First-principles data

4H-Ge, (0001) surface, 13.4 Å film, hydrogen-capped / PBE / distance between the slab's top and bottom atomic planes, not counting H: 10.70 Å / shortest distance between non-H atoms: 2.475 Å
Si, (110) surface, 5.8 Å film, hydrogen-capped / PBE / distance between the slab's top and bottom atomic planes, not counting H: 3.823 Å / shortest distance between non-H atoms: 2.354 Å